crystal & symmetry & system & functional & remark & result \\
\hline
Hf$_{2}$GaC & R3m & - & HSEsol & - & near-Fermi-level density of states (DOS, window half-width ≈ 0.2 eV) 0.193 states/eV per atom; ⟨v$_{F}$⟩ 7.477 10⁵ m/s \\
La$_{4}$CuAl & P4/mmm & - & GGA-PBEsol & doubtful & near-Fermi-level density of states (DOS, window half-width ≈ 0.2 eV) 1.042 states/eV per atom \\
PdAu$_{2}$In & Fm$\bar{3}$m & - & r²SCAN-L & - & near-Fermi-level density of states (DOS, window half-width ≈ 0.2 eV) 0.341 states/eV per atom; ⟨v$_{F}$⟩ 11.27 10⁵ m/s; structural energy difference relative to the P4/mmm form 55.50 meV atom⁻¹ \\
NbRu$_{3}$Co$_{2}$ & P$\bar{6}$m2 & - & GGA-PBEsol & - & near-Fermi-level density of states (DOS, window half-width ≈ 0.2 eV) 1.159 states/eV per atom; electron spin polarization in an energy window around E$_{F}$ 9.14 %; Hill shear modulus 81.74 GPa; E$_{Hill}$ 222.6 GPa; elastic constant C$_{11}$ 374.9 GPa; elastic constant C$_{12}$ 246.3 GPa \\
ScZrSnN & P6$_{3}$mc & lattice fixed to that of ScTiSnN & mBEEF & - & near-Fermi-level density of states (DOS, window half-width ≈ 0.2 eV) 0.346 states/eV per atom \\
AlTi$_{5}$ & P$\bar{6}$m2 & pressurized to 10 GPa & optB88-vdW & - & near-Fermi-level density of states (DOS, window half-width ≈ 0.2 eV) 0.947 states/eV per atom \\
AuIn$_{2}$ & Fm$\bar{3}$m & - & LDA & - & near-Fermi-level density of states (DOS, window half-width ≈ 0.2 eV) 0.336 states/eV per atom; ⟨v$_{F}$⟩ 11.62 10⁵ m/s \\
FeCd$_{2}$Ag & P4/mmm & (001) plane strained biaxially by +3% & LDA & - & near-Fermi-level density of states (DOS, window half-width ≈ 0.2 eV) 0.609 states/eV per atom; ⟨v$_{F}$⟩ 4.872 10⁵ m/s; electron spin polarization in an energy window around E$_{F}$ -44.96 %; highest spin moment of any atom 2.445 μ_B \\
LiPdGa$_{2}$ & Fm$\bar{3}$m & - & GGA-PBEsol & - & near-Fermi-level density of states (DOS, window half-width ≈ 0.2 eV) 0.229 states/eV per atom; ⟨v$_{F}$⟩ 10.57 10⁵ m/s; directionally averaged bare plasma frequency 7.152 eV; direction-averaged ρλ 11.08 10⁻¹⁶ Ω m² \\
NbMo$_{2}$ & Cmmm & - & mBEEF & - & near-Fermi-level density of states (DOS, window half-width ≈ 0.2 eV) 0.519 states/eV per atom \\
Nb$_{3}$Rh & Pm$\bar{3}$n & - & r²SCAN & - & near-Fermi-level density of states (DOS, window half-width ≈ 0.2 eV) 0.657 states/eV per atom; Hill shear modulus 93.67 GPa; E$_{Hill}$ 245.3 GPa; elastic constant C$_{11}$ 400.6 GPa; elastic constant C$_{12}$ 121.5 GPa; elastic constant C$_{44}$ 71.35 GPa \\
MgScHf & P3m1 & - & LDA & - & near-Fermi-level density of states (DOS, window half-width ≈ 0.2 eV) 1.035 states/eV per atom; ⟨v$_{F}$⟩ 1.897 10⁵ m/s \\